ReCsCl<sub>6</sub> [R-3m, no. 166], at 3 GPa by r²SCAN → atomic volume 27 Å^3/atom
C<sub>4</sub>H<sub>7</sub>I<sub>2</sub>NTe<sub>2</sub> [Cc, no. 9], +1.2% uniaxial strain along [001] by GGA-PBEsol → atomic volume 17 Å^3/atom
PtZnO<sub>3</sub> [Cmmm, no. 65] by MACE-MPA-0 (machine-learned potential) (remark: without LO-TO splitting) → highest-frequency Γ mode without LO–TO splitting 624 cm^-1
CIN [R3m] by TASK (remark: doubtful) → electron effective mass 0.92 m_0